Simulation summary

crystal, case, method, remark, result
shorted capacitor of wurtzite Al0.67Sc0.33N (0001) on Pt(111) and under Hf-ended HfN(111), "8 cation planes thick, ordered alloy with zigzag chains of the rarer cation, fcc Pt and rock-salt HfN strained to fit the film, abrupt single-domain model, polarized toward the top interface", PBEsol on r2SCAN+rVV10 geometries, not checked against measurements; a band edge may be pinned at the Fermi level, out-of-plane electric field in the film (negative if it opposes the polarization) -6.9 MV/cm
a shorted capacitor of polar (Pca21) Hf0.5Zr0.5O2 (001) between W(110) electrodes, "8 cation planes thick, ordered alloy, at +1% biaxial strain, bcc W strained to fit the film, abrupt single-domain model, polarization counted from cubic fluorite", r2SCAN+rVV10, not checked against measurements, out-of-plane electric field in the film (negative if it opposes the polarization) 3.1 MV/cm
tetragonal (P4mm) BaTiO₃(001) sandwiched between short-circuited Au(001) electrodes, "17 cation planes thick, ending in BaO, fcc Au strained to fit the film, abrupt single-domain model", PBEsol in Quantum ESPRESSO on r2SCAN+rVV10 geometries, not checked against measurements, out-of-plane electric field in the film (negative if it opposes the polarization) -1.3 MV/cm
ferroelectric o-phase (Pca21) Hf₀.₅Zr₀.₅O₂ (001) layer between two grounded N-terminated TiN (111) contacts, "8 cation planes thick, ordered alloy, rock-salt TiN strained to fit the film, abrupt single-domain model, polarization counted from cubic fluorite, with 1/2 H added for each outermost cation at its top interface, polarized toward the top interface", PBEsol on r2SCAN+rVV10 geometries, not checked against measurements; an electrode reconstructed, out-of-plane electric field in the film (negative if it opposes the polarization) 7.1 MV/cm
tetragonal (P4mm) PbZr₀.₅Ti₀.₅O₃(001) sandwiched between short-circuited Cr(001) electrodes, "17 cation planes thick, ending in PbO, ordered alloy, bcc Cr strained to fit the film, abrupt single-domain model", PBEsol on r2SCAN+rVV10 geometries, "not checked against measurements; sensitive to spin; a band edge is near the Fermi level in r2SCAN+rVV10, so carriers may spill into the film", out-of-plane electric field in the film (negative if it opposes the polarization) 0.3 MV/cm
ferroelectric o-phase (Pca21) ZrO₂ (001) layer between two grounded B-terminated ZrB₂ (0001) contacts, "8 cation planes thick, AlB2-type ZrB2 strained to fit the film, abrupt single-domain model, polarization counted from cubic fluorite", r2SCAN+rVV10, not checked against measurements, out-of-plane electric field in the film (negative if it opposes the polarization) 2.8 MV/cm
shorted MIM structure with TiC(001) plates and a (001)-oriented P4mm PbZr₀.₅Ti₀.₅O₃ insulator, "17 cation planes thick, ending in (Zr,Ti)O2, ordered alloy, rock-salt TiC strained to fit the film, abrupt single-domain model", RPBE on r2SCAN+rVV10 geometries, "not checked against measurements; the electrode is strained by up to 7.7%; carriers spilled into the film in r2SCAN+rVV10, so barriers and fields reflect a pinned band edge, not the interface", out-of-plane electric field in the film (negative if it opposes the polarization) -3.4 MV/cm
shorted MIM capacitor with Ru(0001) electrodes and a tetragonal (P42/nmc) Hf₀.₅Zr₀.₅O₂(100) dielectric, "8 cation planes thick, ordered alloy, clamped to the polar phase's lattice, pseudocubic indices, fourfold axis in the plane along the polar phase's long axis, hcp Ru strained to fit the film, abrupt single-domain model", r2SCAN+rVV10, not checked against measurements; the electrode is strained by up to 5.9%, out-of-plane electric field in the film (magnitude) 0.4 MV/cm